Calculated properties

r2SCAN+D3(BJ) gives TaSn3SSe7 (space group P3m1) a DOS near EF (about ±0.4 eV) of 0.195 states/eV per atom. r2SCAN meta-GGA predicts that a Vac_Te^{×} center (site 5 of 9) in STe9Zn10 (space group P1) (supercell size: 40 atoms, reference: pure elements) has an E_f of 3.2 eV. r2SCAN meta-GGA predicts that Ba2N2Ni(001) surface (space group I4/mmm) (12.6 Å thick film) has an IP of 1.6 eV. HSE06 hybrid DFT gives BiHfMg(100) surface (space group P4/nmm) (8.7 Å thick film) a DOS near EF (about ±0.2 eV) of 0.274 states/eV per atom. DFT-LDA gives a Ti_W^{×} center in Si3TiWZr3 (space group P-6c2) (supercell size: 32 atoms, reference: pure elements) (remark: doubtful: it includes the strain energy of another functional's geometry) an E_f of -1.1 eV. MS2 predicts that SrCaPd2O6 (space group Amm2) (remark: doubtful) has a CBM effective mass of 1.20 m_0. HSE06 hybrid DFT predicts that a Ga_Al^{×} center (site 1 of 4) in Al4As6Ga3Sb (space group Imm2) (28 atoms per supercell) has a calculated widest DOS gap near the Fermi level EF of 1.504 eV and a calculated E_gap (HOMO-LUMO) of 1.504 eV. DFT-LDA predicts that IMgSbSe2(010) surface (space group C2/m) (6.1 Å thick film) has a calculated band gap of 0.5 eV. SevenNet-l3i5 (machine-learned potential) predicts that C4CrHfTi2 (space group C2/m) has a compression modulus of 241 GPa. BEEF-vdW predicts that a H_i^{×} center in AlIr4La2Sn3 (space group P-4m2) (30 atoms per supercell) has a DOS near EF (about ±0.4 eV) of 0.585 states/eV per atom. HSE06 hybrid DFT predicts that the (010) surface of Sr2FeNbO6 (space group P21/c) (8.3 Å film) (remark: not the ground state) has an electron affinity of 3.7 eV. HSE06 hybrid DFT gives the (100) surface of LaFeIrSi2 (space group I-4m2) (8.1 Å film) a calculated band gap of 0.0 eV.